aqueous conversion of [Ce(H3SiO4)(H2O)7]²⁺ (dodecahedral, doublet, ligand bound by 1 O, protonated at O ×3) to [Ce(H3SiO4)(H2O)6]²⁺ (capped trigonal prismatic, doublet, ligand bound by 1 O, protonated at O ×3), balanced by liquid water; ligand, in any protonation state: silicate by r2SCAN-D4/SMD//B3LYP-D4 with no outer waters (remark: not checked against measurements; Ce's f orbital was held fixed, which can move it by several kJ/mol) => standard Gibbs energy change at 25 °C 10.3 kJ/mol
aqueous conversion of [Hf(C2H5O2)(OH)3(H2O)] (distorted octahedral, singlet, ligand bound by 1 alcohol O and 1 alcohol OH, protonated at coordinated alcohol O) to [Hf(C2H6O2)(OH)4(H2O)] (octahedral, singlet, ligand bound by 1 alcohol OH, protonated at alcohol O and coordinated alcohol O), balanced by liquid water; ligand, in any protonation state: ethylene glycol by r2SCAN-D4/SMD//B3LYP-D4 with no outer waters (remark: not checked against measurements) => standard Gibbs energy change at 25 °C 10.6 kJ/mol
the aqueous conversion of [Al(HCO3)(OH)(H2O)4]⁺ (octahedral, singlet, ligand bound by 1 O, protonated at O) to [Al(CO3)(H2O)4]⁺ (octahedral, singlet, ligand bound by 2 O), balanced by liquid water; ligand, in any protonation state: carbonate by LC-ωPBE-D3(BJ)/SMD//B3LYP-D4 with no outer waters (remark: not checked against measurements) => standard Gibbs energy change at 25 °C 9.1 kJ/mol
the aqueous conversion of [Y(NH2OH)(H2O)7]³⁺ (square antiprismatic, singlet, ligand bound by 1 O on N, protonated at amine N) to [Y(NH2OH)(H2O)6]³⁺ (capped octahedral, singlet, ligand bound by 1 O on N, protonated at amine N), balanced by liquid water; ligand, in any protonation state: hydroxylamine by PBE0-D3(BJ)/SMD//B3LYP-D4 with no outer waters (remark: not checked against measurements) => standard Gibbs energy change at 25 °C 1.8 kJ/mol
aqueous conversion of [Sn(OH)2(H2O)] (distorted trigonal pyramidal, singlet) to [Sn(OH)2] (bent, singlet), balanced by liquid water by ωB97M-V/SMD//B3LYP-D4 with no outer waters (remark: not checked against measurements) => standard Gibbs energy change at 25 °C 12.7 kJ/mol
aqueous conversion of [In(SO3)(H2O)5]⁺ (pentagonal bipyramidal, singlet, ligand bound by 2 O) to [In(HSO3)(OH)(H2O)4]⁺ (octahedral, singlet, ligand bound by 1 O, protonated at O), balanced by liquid water; ligand, in any protonation state: sulfite by ωB97M-V/SMD//B3LYP-D4 with no outer waters (remark: not checked against measurements) => standard Gibbs energy change at 25 °C 14.7 kJ/mol
the aqueous conversion of [Bi(C2O4)(H2O)6]⁺ (square antiprismatic, singlet, ligand bound by 2 carboxyl O) to [Bi(C2O4)(H2O)4]⁺ (octahedral, singlet, ligand bound by 2 carboxyl O), balanced by liquid water; ligand, in any protonation state: oxalate by LC-ωPBE-D3(BJ)/SMD//B3LYP-D4 with no outer waters (remark: not checked against measurements) => standard Gibbs energy change at 25 °C -10.2 kJ/mol
aqueous conversion of [Ni(C6H15NO3)(H2O)2]²⁺ (octahedral, triplet, ligand bound by 3 alcohol OH and 1 amine N, protonated at coordinated alcohol O ×3) to [Ni(C6H15NO3)(H2O)3]²⁺ (octahedral, triplet, ligand bound by 2 alcohol OH and 1 amine N, protonated at alcohol O and coordinated alcohol O ×2), balanced by liquid water; ligand, in any protonation state: triethanolamine by r2SCAN-D4/SMD//B3LYP-D4 with no outer waters (remark: not checked against measurements) => standard Gibbs energy change at 25 °C 4.7 kJ/mol
aqueous conversion of [Ga(C2H8N2)(H2O)4]³⁺ (octahedral, singlet, ligand bound by 2 amine N) to [Ga(C2H9N2)(OH)(H2O)4]³⁺ (octahedral, singlet, ligand bound by 1 amine N, protonated at amine N), balanced by liquid water; ligand, in any protonation state: ethylenediamine by PBE0-D3(BJ)/SMD//B3LYP-D4 with no outer waters (remark: not checked against measurements) => standard Gibbs energy change at 25 °C 8.3 kJ/mol
aqueous conversion of [Au(C2O4)(H2O)]⁻ (linear, singlet, ligand bound by 1 carboxyl O) to [Au(C2HO4)(OH)]⁻ (linear, singlet, ligand bound by 1 carboxyl O, protonated at carboxyl O), balanced by liquid water; ligand, in any protonation state: oxalate by ωB97M-V/SMD//B3LYP-D4 with 12 explicit outer waters and a learned potential's vibrations (remark: not checked against measurements; unsure by about 10 kJ/mol) => standard Gibbs energy change at 25 °C 11.0 kJ/mol
aqueous conversion of [Ce(C5H7O2)(OH)(H2O)5]⁺ (dodecahedral, doublet, ligand bound by 2 carbonyl O) to [Ce(C5H7O2)(OH)(H2O)4]⁺ (pentagonal bipyramidal, doublet, ligand bound by 2 carbonyl O), balanced by liquid water; ligand, in any protonation state: acetylacetonate by ωB97M-V/SMD//B3LYP-D4 with no outer waters (remark: not checked against measurements) => standard Gibbs energy change at 25 °C -2.3 kJ/mol
the aqueous conversion of [Au(C2H3N3)(OH)] (linear, singlet, ligand bound by 1 ring N, protonated at ring N) to [Au(C2H2N3)(H2O)] (linear, singlet, ligand bound by 1 ring N), balanced by liquid water; ligand, in any protonation state: 1,2,4-triazole by r2SCAN-D4/SMD//B3LYP-D4 with no outer waters (remark: not checked against measurements) => standard Gibbs energy change at 25 °C 12.2 kJ/mol
aqueous conversion of [Zn(H3SiO4)(H2O)5]⁺ (octahedral, singlet, ligand bound by 1 O, protonated at O ×3) to [Zn(H3SiO4)(H2O)4]⁺ (trigonal bipyramidal, singlet, ligand bound by 1 O, protonated at O ×3), balanced by liquid water; ligand, in any protonation state: silicate by LC-ωPBE-D3(BJ)/SMD//B3LYP-D4 with no outer waters (remark: not checked against measurements) => standard Gibbs energy change at 25 °C 0.5 kJ/mol
the aqueous conversion of [SnF(OH)(H2O)2] (seesaw, singlet) to [SnF(OH)] (bent, singlet), balanced by liquid water by r2SCAN-D4/SMD//B3LYP-D4 with no outer waters (remark: not checked against measurements) => standard Gibbs energy change at 25 °C 17.1 kJ/mol
aqueous conversion of [Co(C2O4)(H2O)4] (octahedral, quartet, ligand bound by 2 carboxyl O) to [Co(C2O4)(H2O)3] (trigonal bipyramidal, quartet, ligand bound by 2 carboxyl O), balanced by liquid water; ligand, in any protonation state: oxalate by r2SCAN-D4/SMD//B3LYP-D4 with no outer waters (remark: not checked against measurements) => standard Gibbs energy change at 25 °C 24.9 kJ/mol
aqueous conversion of [Cu(C4H5O6)(H2O)5]⁺ (octahedral, doublet, ligand bound by 1 carboxyl O, protonated at alcohol O ×2 and carboxyl O) to [Cu(C4H5O6)(H2O)3]⁺ (octahedral, doublet, ligand bound by 2 alcohol OH and 1 carboxyl O, protonated at carboxyl O and coordinated alcohol O ×2), balanced by liquid water; ligand, in any protonation state: L-tartrate by r2SCAN-D4/SMD//B3LYP-D4 with no outer waters (remark: not checked against measurements) => standard Gibbs energy change at 25 °C 11.3 kJ/mol
aqueous conversion of [Hf(H3SiO4)(OH)5]²⁻ (octahedral, singlet, ligand bound by 1 O, protonated at O ×3) to [Hf(H2SiO4)(OH)4]²⁻ (octahedral, singlet, ligand bound by 2 O, protonated at O ×2), balanced by liquid water; ligand, in any protonation state: silicate by ωB97M-V/SMD//B3LYP-D4 with no outer waters (remark: not checked against measurements) => standard Gibbs energy change at 25 °C 16.3 kJ/mol
aqueous conversion of [Cr(C4H4O6)(H2O)4]⁺ (octahedral, quartet, ligand bound by 1 alcohol O and 1 carboxyl O, protonated at alcohol O and carboxyl O) to [Cr(C4H4O6)(H2O)3]⁺ (octahedral, quartet, ligand bound by 1 alcohol OH and 2 carboxyl O, protonated at alcohol O and coordinated alcohol O), balanced by liquid water; ligand, in any protonation state: L-tartrate by ωB97M-V/SMD//B3LYP-D4 with no outer waters (remark: not checked against measurements) => standard Gibbs energy change at 25 °C 2.8 kJ/mol
aqueous conversion of [VCl2(OH)(H2O)3] (octahedral, triplet) to [VCl2(OH)(H2O)2] (trigonal bipyramidal, triplet), balanced by liquid water by PBE0-D3(BJ)/SMD//B3LYP-D4 with no outer waters (remark: not checked against measurements) => standard Gibbs energy change at 25 °C 7.7 kJ/mol
aqueous conversion of [VO2(C2H4NO2)(H2O)] (trigonal bipyramidal, singlet, ligand bound by 1 amine N and 1 carboxyl O) to [VO2(C2H4NO2)(H2O)2] (octahedral, singlet, ligand bound by 1 amine N and 1 carboxyl O), balanced by liquid water; ligand, in any protonation state: glycinate by ωB97M-V/SMD//B3LYP-D4 with 12 explicit outer waters and a learned potential's vibrations (remark: not checked against measurements; unsure by about 10 kJ/mol) => standard Gibbs energy change at 25 °C 15.0 kJ/mol
aqueous conversion of [Ge(H2PO4)2(OH)2(H2O)] (trigonal bipyramidal, singlet, ligand bound by 2 phosphoryl O, protonated at phosphoryl O ×4) to [Ge(H2PO4)(H3PO4)(OH)3(H2O)] (octahedral, singlet, ligand bound by 2 phosphoryl O, protonated at phosphoryl O ×5), balanced by liquid water; ligand, in any protonation state: phosphate by ωB97M-V/SMD//B3LYP-D4 with 12 explicit outer waters and a learned potential's vibrations (remark: not checked against measurements; unsure by about 10 kJ/mol; a species may have a lower form) => standard Gibbs energy change at 25 °C 25.0 kJ/mol
aqueous conversion of [Fe(HCO3)(OH)(H2O)4]⁺ (octahedral, sextet, ligand bound by 1 O, protonated at O) to [Fe(CO3)(H2O)4]⁺ (octahedral, sextet, ligand bound by 2 O), balanced by liquid water; ligand, in any protonation state: carbonate by ωB97M-V/SMD//B3LYP-D4 with no outer waters (remark: not checked against measurements) => standard Gibbs energy change at 25 °C 8.6 kJ/mol
aqueous conversion of [Fe(C2H3O2)(H2O)5]⁺ (octahedral, quintet, ligand bound by 1 carboxyl O) to [Fe(C2H3O2)(H2O)4]⁺ (octahedral, quintet, ligand bound by 2 carboxyl O), balanced by liquid water; ligand, in any protonation state: acetate by ωB97M-V/SMD//B3LYP-D4 with no outer waters (remark: not checked against measurements) => standard Gibbs energy change at 25 °C -1.4 kJ/mol
the aqueous conversion of [Fe(C2H3O3)(H2O)4]²⁺ (octahedral, sextet, ligand bound by 1 alcohol O and 1 carboxyl O, protonated at carboxyl O) to [Fe(C2H3O3)(H2O)4]²⁺ (octahedral, sextet, ligand bound by 1 alcohol OH and 1 carboxyl O, protonated at coordinated alcohol O), ligand, in any protonation state: glycolate by r2SCAN-D4/SMD//B3LYP-D4 with no outer waters (remark: not checked against measurements) => standard Gibbs energy change at 25 °C 10.1 kJ/mol
aqueous conversion of [In(C7H6N2)(OH)(H2O)4]²⁺ (octahedral, singlet, ligand bound by 1 ring N, protonated at ring N) to [In(C7H6N2)(OH)(H2O)5]²⁺ (pentagonal bipyramidal, singlet, ligand bound by 1 ring N, protonated at ring N), balanced by liquid water; ligand, in any protonation state: benzimidazole by ωB97M-V/SMD//B3LYP-D4 with 12 explicit outer waters and a learned potential's vibrations (remark: not checked against measurements; unsure by about 10 kJ/mol) => standard Gibbs energy change at 25 °C 27.0 kJ/mol
the aqueous conversion of [Al(C2H5NO2)(OH)(H2O)4]²⁺ (octahedral, singlet, ligand bound by 1 carboxyl O, protonated at amine N) to [Al(C2H5NO2)(OH)(H2O)3]²⁺ (trigonal bipyramidal, singlet, ligand bound by 1 carboxyl O, protonated at amine N), balanced by liquid water; ligand, in any protonation state: glycinate by r2SCAN-D4/SMD//B3LYP-D4 with no outer waters (remark: not checked against measurements) => standard Gibbs energy change at 25 °C 22.6 kJ/mol
aqueous conversion of [InF(OH)(H2O)4]⁺ (octahedral, singlet) to [InF(OH)(H2O)5]⁺ (pentagonal bipyramidal, singlet), balanced by liquid water by PBE0-D3(BJ)/SMD//B3LYP-D4 with no outer waters (remark: not checked against measurements) => standard Gibbs energy change at 25 °C 18.3 kJ/mol
the aqueous conversion of [Ta(O2)2(OH)2(H2O)]⁻ (distorted pentagonal bipyramidal, singlet, ligand bound by 4 O) to [Ta(O2)2(OH)2(H2O)2]⁻ (dodecahedral, singlet, ligand bound by 4 O), balanced by liquid water; ligand, in any protonation state: peroxide by PBE0-D3(BJ)/SMD//B3LYP-D4 with no outer waters (remark: not checked against measurements) => standard Gibbs energy change at 25 °C 28.6 kJ/mol
aqueous conversion of [MoO3(C2H3O2)(OH)]²⁻ (distorted trigonal bipyramidal, singlet, ligand bound by 1 carboxyl O) to [MoO3(C2H3O2)(OH)(H2O)]²⁻ (octahedral, singlet, ligand bound by 1 carboxyl O), balanced by liquid water; ligand, in any protonation state: acetate by LC-ωPBE-D3(BJ)/SMD//B3LYP-D4 with no outer waters (remark: not checked against measurements) => standard Gibbs energy change at 25 °C 23.2 kJ/mol
aqueous conversion of [Fe(C6H5O3)(H2O)4]²⁺ (octahedral, sextet, ligand bound by 1 carbonyl O and 1 phenolic O) to [Fe(C6H6O3)(OH)(H2O)4]²⁺ (octahedral, sextet, ligand bound by 1 phenolic O, protonated at carbonyl O), balanced by liquid water; ligand, in any protonation state: maltolate by ωB97M-V/SMD//B3LYP-D4 with no outer waters (remark: not checked against measurements) => standard Gibbs energy change at 25 °C 27.8 kJ/mol
the aqueous conversion of [Ta(C4H4O5)(OH)3(H2O)] (distorted octahedral, singlet, ligand bound by 1 alcohol O and 1 carboxyl O, protonated at carboxyl O) to [Ta(C4H4O5)(OH)3] (octahedral, singlet, ligand bound by 1 alcohol O and 2 carboxyl O, protonated at carboxyl O), balanced by liquid water; ligand, in any protonation state: L-malate by PBE0-D3(BJ)/SMD//B3LYP-D4 with no outer waters (remark: not checked against measurements) => standard Gibbs energy change at 25 °C -2.2 kJ/mol
aqueous conversion of [Cu(CH4N2O)(H2O)2]⁺ (distorted T-shaped, singlet, ligand bound by 1 carbonyl O) to [Cu(CH4N2O)(H2O)]⁺ (linear, singlet, ligand bound by 1 carbonyl O), balanced by liquid water; ligand, in any protonation state: urea by PBE0-D3(BJ)/SMD//B3LYP-D4 with no outer waters (remark: not checked against measurements) => standard Gibbs energy change at 25 °C -4.9 kJ/mol